Crystal & Symmetry & Case & Method & Remark & A$_{iso}$(¹⁷⁷Hf) [MHz] & ¹⁷⁷Hf dipolar HFC A$_{dip}$ (A∥ = A$_{iso}$ + 2A_dip) [MHz] \\
\hline
hafnium silicate & I4$_{1}$/amd, #141 & $\mathrm{V_{O}}$ defect, charge -3, spin 1/2, about Cs symmetry, nucleus: Hf with 6 O at 2.20 to 2.74 Å, 1 Si at 2.53 Å and 1 Hf at 3.06 Å, with the most spin & r2SCAN on HSE06 geometries & hardly checked against measurements for such a metal; the state is in doubt; the orbital term is left out, and may be large; the isotropic part lacks core polarization & -35.8 & 9.07 \\
monoclinic HfO2 & P21/c & F on O's site, charge 0, spin 1/2, on the O site with 3 Hf at a mean 2.08 Å, about C1 symmetry, nucleus: Hf with 7 O at 2.04 to 2.25 Å, 3.53 Å from the atom with the most spin & DD-PBE0 on HSE06 geometries & hardly checked against measurements for such a metal; the orbital term is left out, and may be large; the isotropic part lacks core polarization & 11.4 & -0.35 \\
HfZrO4 & Pc & F on O's site next to interstitial H, polar orthorhombic phase, Hf and Zr in alternate (001) planes, charge -1, spin 1/2, on the O site with 1 Hf and 2 Zr at a mean 2.11 Å, about C1 symmetry, nucleus: Hf with 7 O at 2.04 to 2.25 Å, 3.45 Å from the atom with the most spin & PBEsol on HSE06 geometries & hardly checked against measurements for such a metal; this charge is never the stable one; the isotropic part lacks core polarization & 18.8 & -0.28 \\